compound; symmetry; system; theory; length of lattice vector a [Å]; c [Å]; mean separation between the doped site and its nearest neighbour (NN) [Å]; volumetric strain based on volume per atom [%]
AlBAs2; R3m; Si substituting for As (next to 1 B), 1 in 14; LDA; 3.618; 18.61; 1.986; -0.841